DFT results

SrCaTiPtO6 (I-4) by PBEsol (remark: doubtful: the cell and its end members may not have kept one structure) -> enthalpy of mixing ΔH_mix from the I4/m end members Sr₂TiPtO₆ and Ca₂TiPtO₆ 4.642 meV per atom